DFT results

Task: estimate the DFT-HSE06 result for neutral Zn on the Cr site in ZnB2CrO6 (space group R-3, no. 148) (40-atom cell).
Answer: DOS within ~0.4 eV of E_F 0.107 states/eV per atom, DOS spin polarization near E_F 98.31 %, cell spin magnetic moment 4 Bohr magnetons and maximum atom-resolved spin moment 1.803 Bohr magnetons

Task: estimate the DFT-HSE06 result for Te substituting for S (next to 1 Sn and 2 Ti) in a sheet of Hf2Ti2SnS10 (1 in 30).
Answer: valence band maximum below the vacuum level 6.65 eV

Task: estimate the DFT-PBEsol result for Ge at the Al position in Hf3Ti3Al2 (space group Pmmm, no. 47) (1 in 8).
Answer: substitution energy -0.44 eV

Q: What does DFT-HSE06 give for Cs2CuAuCl6 (space group I4/mmm, no. 139)?
A: The calculated maximum bandgap in the neighbourhood of the Fermi energy is 2.528 eV and the calculated electronic gap between occupied and empty levels is 1.589 eV.

Q: What does DFT-r2SCAN give for a neutral Mo monovacancy (next to 8 Mo) in WMo8 (space group I4/mmm, no. 139) (27-atom cell, W-rich) (remark: doubtful)?
A: The formation energy E_f is 3.24 eV.

Q: What does DFT-HSE06 give for a neutral interstitial N atom in SrCaSi (space group P31m, no. 157) (27-atom cell) (remark: doubtful)?
A: The calculated electronic gap between occupied and empty levels is 0.163 eV.

Q: What does DFT-HSE06 give for a (110)-oriented RbScO2 surface (space group I-42d, no. 122) (6.3 Å film)?
A: The valence band maximum below the vacuum level is 5.15 eV.

Q: What does DFT-HSE06 give for the (100) surface of W2B3 (space group Imm2) (6.1 Å film)?
A: The DOS within ~0.2 eV of E_F is 0.180 states/eV per atom.

Q: What does DFT-r2SCAN give for a neutral Au monovacancy in Sr2AuGe3 (space group Fmmm, no. 69) (24-atom cell, from the pure elements)?
A: The formation energy E_f is 1.33 eV.

Q: What does WC give for a (100) film of Au8Ag3 (about 13 Å thick ({510} on the underlying cubic axes))?
A: The DOS within ~0.2 eV of E_F is 0.262 states/eV per atom.

Q: What does DFT-r2SCAN give for a (10-10)-oriented Bi2AsTe surface (space group R-3m, no. 166) (6.5 Å film)?
A: The average nearest-neighbour interatomic distance is 2.891 Å, the film thickness t from the outermost nuclear positions is 6.456 Å and the shortest interatomic distance is 2.710 Å.

Q: What does DFT-HSE06 give for Cl at the S position in TlCuS (space group P4/nmm, no. 129) (1 in 8) (remark: doubtful: it includes the strain energy of another functional's geometry)?
A: The substitution energy is 0.26 eV.

Task: estimate the DFT-HSE06 result for a (11-20)-oriented BaAlSnH surface (space group P3m1, no. 156) (4.6 Å film).
Answer: valence band maximum below the vacuum level 3.81 eV

Task: estimate the r²SCAN+rVV10 result for a neutral Cl monovacancy (site 1 of 3) in tantalum tetrachloride (TaCl4) (space group C2/m, no. 12) (40-atom cell, Cl-rich).
Answer: formation energy E_f 4.37 eV

Q: What does r²SCAN+D4 give for LuCd8S9 (space group Cm) (middle pair) (remark: doubtful)?
A: The pair interaction energy (negative = attractive) is 0.318 eV.

Q: What does DFT-HSE06 give for a (0001) film of CrPd3Cu3 (about 11 Å thick (on the ordered crystal's own axes), with V for the outermost Cr)?
A: The calculated energy band gap is 0.00 eV.

Q: What does DFT-HSE06 give for a neutral Ag monovacancy in ScPdAuAg (space group I-4m2, no. 119) (32-atom cell)?
A: The DOS within ~0.4 eV of E_F is 0.358 states/eV per atom.

Task: estimate the DFT-r2SCAN result for a neutral Rh-on-Ni antisite in TaRhNi4 (space group F-43m) (24-atom cell, from the pure elements).
Answer: formation energy E_f 0.44 eV

Task: estimate the DFT (LDA) result for HfGeN2O (space group Cc, no. 9).
Answer: calculated energy band gap 3.41 eV

Q: What does DFT (LDA) give for V substituting for Si in NiSi2 (space group Fm-3m) (6.25% V)?
A: The DOS within ~0.4 eV of E_F is 0.399 states/eV per atom.

Q: What does DFT-HSE06 give for CrFe3Sb4 (space group P-3m1, no. 164)?
A: The calculated energy band gap is 0.00 eV.

Q: What does DFT-HSE06 give for a neutral Y monovacancy (site 2 of 2) in Y2SiMoO8 (space group C2, no. 5) (24-atom cell)?
A: The calculated electronic gap between occupied and empty levels is 1.875 eV, the cell spin magnetic moment is 3 Bohr magnetons and the maximum atom-resolved spin moment is 0.680 Bohr magnetons.

Q: What does DFT-r2SCAN give for Ta substituting for Ti (5-fold site) in Ti5P3 (space group P63/mcm) (1 in 20)?
A: The unit cell dimension a is 7.270 Å, the cell parameter along the c axis is 5.052 Å, the mean dopant-site bond length (CN = 5) is 2.589 Å and the relative change in volume per atom is 0.091 %.

Task: estimate the DFT-r2SCAN result for PbN3Br (space group Pnma, no. 62).
Answer: calculated maximum bandgap in the neighbourhood of the Fermi energy 2.984 eV and calculated electronic gap between occupied and empty levels 2.984 eV